(101) face of alpha-cristobalite SiO₂ carrying 4.9 hydroxyls per square nanometre as single silanols, surface O atom (bonded to Si, and to Fe of the adsorbate; 0.3 Å below the adsorbate-free surface's top heavy atom) beside the adsorbed product of the step O-Fe(C5H5)* + H2O → O-Fe(OH)* + CpH (earlier: FeCp2 binds at O-H and loses Cp as CpH), 0.61 nm⁻² coverage; HSE06 ΔSCF on r2SCAN+rVV10 geometries (remark: its lab check passed, but had no case like this; the product may have lower forms; less sure, as electrons probably drifted into a level that the hole pulls down); O 1s binding energy (referenced to the vacuum level of the adsorbate-free surface, calibrated to one measured line): 536.24 eV; XPS chemical shift of O 1s from the substrate component: -1.71 eV
unsupported (001) nanosheet comprising 6 cationic layers of orthorhombic Pca21-HfO₂, bulk P ∥ c, 4 H₂O/face taken up in a 26 Å² cell, P+ and P− faces as cut; HSE06 on r2SCAN+rVV10 geometries (remark: not checked against measurements; the film left that phase as it relaxed, and what it became depends on the search; some molecules are loosely bound and turn easily; sensitive to the arrangement of H); vacuum-level shift on going from the negatively to the positively polarised face: -1.57 eV
the gas-phase reaction Ru(C2H5)Cp(CO)2 + Si(OH)2(OSiH3)2 → Ru(OSi(OH)(OSiH3)2)Cp(CO)2 + C2H6, second reactant: a molecular model of a geminal silanol; surface modeled: silica; ωB97X-D3(BJ); reaction entropy ΔSr (298 K, 1 bar): -47.9 J/(mol K); ZPE contribution to the enthalpy of reaction: -0.2 kJ/mol
aqueous cleavage of the Si-Si bond of Si(OH)-Si at a corner of a ten-atom cage cut from silicon and capped with H, as on a (111) face (a cluster model of silicon) by water (helped by NH3), explicit solvation by 3 extra waters, 1 molar etchant, direct channel, not via an adduct; PBE0-D3(BJ)/SMD//B3LYP-D4 (remark: this method missed its lab check); free energy of activation ΔG_act (25 °C, max. rise from reactants or any prior minimum): 58.7 kJ/mol; base-10 logarithm of the per-bond Eyring rate in s⁻¹ at 25 °C and an etchant concentration of 1 mol L⁻¹: 2.5
indium zinc oxide (amorphous, 5 In per 1 Zn), O atom (bonded to 4 In; 3.54 Å from the defect) at an O vacancy (charge +2; the missing O was bonded to 4 In; nearest metals In at 2.3 Å, In at 2.7 Å, In at 2.7 Å, In at 2.9 Å and In at 3.5 Å); LAK on r2SCAN geometries (remark: such values missed their lab check; a learned potential made the glass; includes a lasting rearrangement of the glass); nuclear quadrupole coupling constant C_Q of ¹⁷O: -1.43 MHz
the gas-phase protolysis GeClF3 + HF → GeF4 + HCl; PW6B95-D3(BJ)//ωB97X-D3(BJ) (remark: the same calculation in ωB97M-V missed its lab check on activation energies); enthalpic barrier at 298 K from infinitely separated reactants along the singlet reaction path: 90.4 kJ/mol
HfZrO4 (space group Pc), La on Zr's site next to interstitial H, polar orthorhombic phase, Hf and Zr in alternate (001) planes, charge -1, spin 1/2, about C1 symmetry, nucleus: Zr with 7 O at 2.12 to 2.38 Å and 1 H at 2.43 Å, with the most spin; hybrid DFT (HSE06) (remark: this charge is never the stable one); Voronoi spin population of the atom: 0.446 electrons; net s-electron spin within the atom's projector augmented-wave sphere: 0.037 electrons; p-orbital spin population in the atom's PAW sphere: -0.001 electrons; integrated d spin density inside the atomic PAW sphere: 0.340 electrons; f-orbital spin population in the atom's PAW sphere: 0.001 electrons
isolated C atom on suspended pristine monolayer h-BN, at the penetration transition state; HSE06-D3(BJ) on r2SCAN+rVV10 geometries (remark: bonds of the sheet break open); theoretical E_LUMO − E_HOMO at Γ (72 sheet atoms per periodic cell): 2.32 eV
alpha-Al₂O₃, complex formed by an Al vacancy and a Hf-for-Al substitution, charge 0, spin 1, about C1 symmetry, nucleus: Hf with 6 O at 1.90 to 2.25 Å, part of the defect, 3.48 Å from the atom with the most spin; hybrid DFT (HSE06) (remark: the isotropic part lacks core polarization); ¹⁷⁷Hf principal hyperfine coupling constant (smallest in magnitude): -0.41 MHz; ¹⁷⁷Hf A-tensor eigenvalue of intermediate magnitude: -0.52 MHz; hafnium-177 hyperfine interaction tensor eigenvalue farthest from zero: -0.55 MHz
hydrogen-occupied oxygen vacancy (one H) in a-In-Ga-Sn-O, metal atomic ratio In:Ga:Sn = 4:1:1, defect charge 0, H bridging Ga and In at 1.74 and 1.94 Å respectively, H to nearest O 2.76 Å; DFT (r2SCAN) (remark: a learned potential made the glass); QB(H): -0.48 e
a-In–Ga–Zn–O with cation ratio In:Ga:Zn = 1:2:1, O atom (neighbours Ga at 1.86 Å (which has 3 O), Ga at 1.99 Å (6 O), In at 2.11 Å (6 O), In at 2.57 Å (5 O); 2.87 Å from the defect) at an O vacancy with one H 2.0 Å away (charge 0; as H on metal; the missing O was bonded to 2 Ga and 1 Zn; the metals nearest to the vacant site are Ga at 1.6 Å, Zn at 2.1 Å, Ga at 2.3 Å, Ga at 3.1 Å and Zn at 3.1 Å); LAK on r2SCAN geometries (remark: not checked against measurements; a learned potential made the glass; this form is never the stable one in HSE06); ¹⁷O isotropic hyperfine coupling constant: -41.8 MHz; smallest-magnitude principal value of the ¹⁷O hyperfine tensor: -30.2 MHz; intermediate-magnitude principal value of the ¹⁷O hyperfine tensor: -30.8 MHz; largest-magnitude ¹⁷O A-tensor principal component: -64.4 MHz
amorphous In-Ga oxide (In:Ga = 2:1), O atom (bonded to 3 In and 1 Ga at 2.10 to 2.36 Å), defect-free, quenched sample 4; DFT (r2SCAN) (remark: such values missed their lab check; a learned potential made the glass); nuclear quadrupole coupling constant C_Q of ¹⁷O: 2.92 MHz; electric field gradient asymmetry parameter: 0.67